When trigonal Al<sub>2</sub>BP<sub>2</sub>As [P3m1, #156] is calculated with DFT-r2SCAN, the lattice constant a is 3.713 Å, the lattice constant c is 9.229 Å, the density is 3.039 g/cm³, the mean distance to the nearest neighbour is 2.190 Å and the shortest distance between two atoms is 1.972 Å. We ran DFT-HSE06 on an orthorhombic SrAu<sub>3</sub>Sn<sub>3</sub>(001) slab [Pmmn, #59] (d<sub>slab</sub> = 9.5 Å) (remark: doubtful) and found that its density of states within about 0.2 eV of the Fermi level is 0.271 states/eV per atom. When CsHfTe2 [R3m] is calculated with DFT (LDA), the density of states within about 0.4 eV of the Fermi level is 0.513 states/eV per atom. When Cd substituting for Ag (next to 8 Ag and 4 Au) in Au2Ag3 [I4/mmm] (1 in 15) is calculated with MACE-MPA-0 (machine-learned potential), the substitution energy is -0.27 eV.